Crystal, Case, Theory, Remark, Result
clean a-HfO2 surface, "reaction [C6H5N]H* + Ru(EtCp)2 → [C6H5N]Ru(EtCp)* + EtCpH (Ru(EtCp)2 = bis(ethylcyclopentadienyl)ruthenium) at a full inhibitor layer of aniline (bound by aniline → C6H6N* + H*; 1.7 per nm²), supercell area 1.19 nm², p_gas = 10 Pa", transition-state theory on optB88-vdW//r2SCAN+rVV10, not checked against measurements; one patch of a glass that a learned potential made; with estimated vibrations, log10 of the reverse rate constant in s⁻¹ (250 °C) 4.5; Arrhenius activation energy of desorption of the gaseous product (250 °C) 0.68 eV; log10 of the rate constant of desorption of the gaseous product in s⁻¹ (250 °C) 11.1; log10 of the reaction probability per collision (250 °C) -24.0
bare ruthenium(0001), "reaction C5H9O2* + H2O → tBuCOOH + OH* at a full inhibitor layer of pivalic acid (bound by tBuCOOH → C5H9O2* + ½ H2; 3.8 per nm²), supercell area 1.57 nm², p_gas = 10 Pa", transition-state theory on r2SCAN+rVV10, this method missed its lab check on layers' densities and losses; with estimated vibrations, Arrhenius activation energy of the reaction from the adsorbed state (250 °C) 0.75 eV; log10 of the prefactor of the reaction from the adsorbed state in s⁻¹ (250 °C) 12.9; log10 of the rate constant of the reaction from the adsorbed state in s⁻¹ (250 °C) 5.7; Arrhenius activation energy of desorption of the gaseous product (250 °C) 1.20 eV; log10 of the prefactor of desorption of the gaseous product in s⁻¹ (250 °C) 19.5; log10 of the rate constant of desorption of the gaseous product in s⁻¹ (250 °C) 7.9
bare tungsten(110), "reaction [C2H3O2]* + WF6 → F* + [C2H3O2]WF5* at a full inhibitor layer of acetic acid (bound by AcOH → C2H3O2* + ½ H2; 7.4 per nm²), less one molecule per cell,, supercell area of 1.48 nm²", r2SCAN+rVV10, not checked against measurements; a higher saddle may lie on the way; an unconfirmed saddle, transition-state energy (relative to the separated reactants) 1.55 eV
"TiN (100), bare", "trimethylindium adsorbed on a full inhibitor layer of aniline (bound by aniline → C6H6N* + ½ H2; 4.5 per nm²), supercell area 1.78 nm², p_gas = 10 Pa", transition-state theory on rev-vdW-DF2//r2SCAN+rVV10, not checked against measurements; with estimated vibrations, "log10 of the equilibrium fractional coverage by the intact molecule, ignoring reactions (250 °C) -8.9"
amorphous SiO2 surface with an OH density of 4.1 nm⁻², "tris(methylcyclopentadienyl)yttrium adsorbed on a full inhibitor layer of (dimethylamino)trimethylsilane (bound by SiMe3(NMe2) + H* → SiC3H9* + C2H7N; 2.8 per nm²), supercell area of 1.45 nm²", r2SCAN+rVV10, one patch of a glass that a learned potential made; the slab has a lower form, shortest distance from the molecule's Y to an inhibitor's H 2.60 Å; height of the precursor's Y above the undisturbed layer's top heavy atom 2.0 Å; net Bader charge of the adsorbed molecule 0.00 e
bare copper(111), "bis(N,N'-diisopropylacetamidinato)manganese adsorbed, supercell area of 1.48 nm²", RPBE//r2SCAN+rVV10, not checked against measurements; crowded by its periodic images; the adsorbed molecule has a nearly broken bond, molecular adsorption energy (negative if bound) 1.58 eV